Calculated properties

r2SCAN+rVV10 predicts that Sc-substituted GaN in the layered hexagonal phase, kept flat, with Sc at 16.7% cation-site occupancy (fully relaxed, single Ga40Sc8N48 SQS) has a CN_eff(Ga) of 3.8, a mean bond length of gallium atoms of 1.968 angstrom, a CN_eff(Sc) of 4.6, a mean bond length of scandium atoms of 2.112 angstrom, a CN_eff(N) of 3.8 and a mean bond length of nitrogen atoms of 1.989 angstrom.
HSE06-D3(BJ)//r2SCAN+rVV10 predicts that MoCl5 adsorbed on a full inhibitor layer of butanethiol (bound by BuSH + OH* → C4H9S* + H2O; 2.7 per nm²), less one molecule per cell, on amorphous TiO2 with 4.1 OH per nm² (1.46 nm² cell) (remark: not checked against measurements; one patch of a glass that a learned potential made) has a molecular adsorption energy (negative if bound) of -1.97 eV.